Calculations on atomic O adsorbed on Mo(110) precovered with 1.7 (CH3)3CN per nm² (1.75 nm² cell) with rev-vdW-DF2 (remark: this method missed its lab check on clean surfaces; the clean surface's cell may differ in width) yield a change in adsorption energy from the clean surface (positive if weaker) of -0.07 eV.
With optB88-vdW//rev-vdW-DF2, we obtain for Ru(PF3) adsorbed on Ru(0001) precovered with 5.9 CO per nm² (1.02 nm² cell) (remark: the same calculation in rev-vdW-DF2 missed its lab check on clean surfaces; a bond is so stretched that an adsorbate may be little more than its pieces; a ligand is bound by another atom than usual) a change in adsorption energy from the clean surface (positive if weaker) of 0.42 eV.